## Al5GaTe2Se4, sheet
DFT (PBEsol) results
remark: doubtful
EA: 4.0 eV

## Si2COS (Cc), (010) surface, 9.3 Å film
DFT (PBE) results
EA: 3.9 eV

## In2BAs3 (Imm2), (100) surface, 5.9 Å film
DFT (PBEsol) results
EA: 4.6 eV

## indium gallium aluminum antimonide (InGaAlSb₃) (No. 156), (11-20)-oriented surface, 4.4 Å slab
DFT (PBEsol) results
EA: 3.8 eV

## TaSi₃C₄ (11-20) surface (No. 156), 6.3 Å slab
DFT (PBEsol) results
EA: 4.1 eV

## ordered Mg₀.₅Zn₀.₅Br₂ (No. 12), isolated sheet, 3 layers thick
PBEsol+D3(BJ) results
EA: 3.8 eV

## GeSn2N4 (P21/m), (010) surface, 6.6 Å film
DFT (PBEsol) results
EA: 5.5 eV

## aluminum indium gallium selenide (AlIn₃Ga₂Se₆), isolated sheet
LAK results
remark: doubtful
EA: 3.7 eV

## SiTe₂ (110) surface (No. 122), 20.0 Å slab
DFT (PBE) results
EA: 4.5 eV

## BP (No. 194), isolated sheet, 2 layers thick
hybrid DFT (HSE06) results
EA: 4.7 eV

## Bi₂SbGaTe₆ (No. 8), isolated sheet, 1-layer
DFT (LDA) results
EA: 5.0 eV

## stishovite (SiO₂) (No. 136), (100)-oriented surface, 8.5 Å slab
DFT (PBE) results
EA: 4.1 eV
measured: SiO2 (amorphous): electron affinity = 0.9 eV (298 K)

## ordered Sn₀.₅Ge₀.₅O₂ (010) surface (No. 65), 13.1 Å slab
HSE06@PBE results
EA: 6.3 eV

## strontium tin sulfide (SrSnS₃) (No. 62), (010)-oriented surface, 7.7 Å slab
DFT (PBEsol) results
EA: 4.4 eV

## BeGeAs₂ (11-20) surface (No. 160), 7.7 Å slab
DFT (PBE) results
EA: 4.7 eV

## Al₃PN₂ (110) surface (No. 36), 15.1 Å slab
PBE0@PBE results
EA: 2.7 eV

## indium gallium selenide (InGa₅Se₆), isolated sheet
DFT (PBEsol) results
remark: doubtful
EA: 3.9 eV

## karrooite (MgTi2O5) (Cmcm), (001) surface, 15.2 Å film
RPBE results
EA: 4.0 eV

## ordered GeS₀.₅Se₀.₅ (No. 26), isolated sheet, 3 layers thick
PBE0@PBE results
remark: doubtful
EA: 3.3 eV

## In2AlNAs2 (Imm2), (100) surface, 5.8 Å film
DFT (r2SCAN) results
EA: 4.6 eV

## Hf₂S₃O (001) surface (No. 4), 6.6 Å slab
DFT (PBE) results
EA: 4.2 eV

## ordered Sn₀.₅Ge₀.₂₅Si₀.₂₅ (11-20) surface (No. 156), slab thickness 8.6 Å, H-passivated
DFT (PBEsol) results
EA: 3.7 eV

## Hf₂ZrS₄Se₂ (No. 12), isolated sheet, 2 layers thick
HSE06@PBE results
EA: 4.7 eV

## aluminum gallium nitride (AlGa₂N₃) (No. 44), (100)-oriented surface, 4.7 Å slab
DFT (PBE) results
EA: 4.0 eV

## CGeSi₄ (010) surface (No. 44), 3.6 Å slab
DFT (PBEsol) results
EA: 4.2 eV

## mercury phosphide (HgP₄) (No. 14), (010)-oriented surface, 13.0 Å slab
DFT (LDA) results
EA: 4.7 eV

## WMoS₂Se₂, isolated sheet, +2.25% in-plane biaxial strain
DFT (r2SCAN) results
EA: 4.2 eV

## Cs₂GeF₆ (110) surface (No. 225), 9.7 Å slab
DFT (PBE) results
EA: 2.2 eV

## InSbSeTe₂ (No. 160), isolated sheet, 1-layer
DFT (LDA) results
EA: 5.0 eV

## sodium palladium carbide (Na₂PdC₂) (No. 164), (11-20)-oriented surface, 4.5 Å slab
DFT (LDA) results
EA: 2.2 eV

## Mg₄H₂O₅ (No. 164), isolated sheet, 2 layers thick
r2SCAN+rVV10 results
EA: 0.6 eV

## alpha-CuInSe₂ (110) surface, 6.1 Å slab
PBE+D3(BJ) results
EA: 4.5 eV
measured: CuInSe2 (chalcopyrite, I-42d): electron affinity = 4.6 eV (p-type)